Calculated properties

Q: What does HSE06 give for the scandium iridium oxide ScIrO4 [P2_1/c, monoclinic]?
A: The computed least direct gap is 1.34 eV.

Q: What does r2SCAN give for the titanium vanadium carbide TiV5C6 [C2/m, monoclinic]?
A: The magnetic moment is 0.00 μB per atom.

Task: estimate the r2SCAN result for the (111) surface plane of Sr-Ag-Al compound SrAg9Al2 [I4_1/amd, tetragonal].
Answer: surface energy 0.99 J/m²

Q: What does r²SCAN+rVV10 give for the cesium indium iodide Cs4InI5 [P4, tetragonal]?
A: The volume is 45.3 Å³ per atom.

Q: What does r2SCAN give for the (3-1-21) surface plane of manganese cobalt silicide Mn3CoSi4 [R3, rhombohedral]?
A: The surface energy is 1.81 J/m².

Q: What does r2SCAN give for the lanthanum yttrium oxide La3YO6 [Ia-3, cubic]?
A: The magnetic moment is 0.00 μB per atom.

Task: estimate the HSE06 under pressure (with r²SCAN's cells and pressures) result for CaTi(BO3)2 [R-3, rhombohedral].
Answer: least direct HSE06 gap's slope with the logarithm of the volume -2.99 eV

Task: estimate the r2SCAN result for Te2O5 [P2_1, monoclinic].
Answer: shear modulus 44.8 GPa and Young's modulus 105 GPa

Task: estimate the r2SCAN result for the yttrium nickel silicide Y3Ni2Si2 [Pbcm, orthorhombic] (no spin).
Answer: density 5.51 g/cm³ and states at Fermi level 0.82 per eV per atom

Task: estimate the r2SCAN result for the yttrium indium selenide YIn3Se6 [R3, rhombohedral].
Answer: shear modulus 19 GPa and Young's modulus 53 GPa

Q: What does PBEsol+DMFT at 600 K with a fixed double counting, paramagnetic give for Nb4Co4Si7 [I4/mmm]?
A: The paramagnet's gap by DMFT is 0.0 eV, the mass enhancement by DMFT is 1.18, the electronic heat capacity coefficient γ by DMFT, per formula unit is 23.2 mJ/(mol K²), the largest instantaneous local moment along one axis by DMFT is 1.72 μB and the paramagnet's largest lasting local moment along one axis by DMFT is 0.10 μB.

Q: What does r2SCAN give for ScTi9N9 [P-1]?
A: The magnetic moment is 0.00 μB per atom.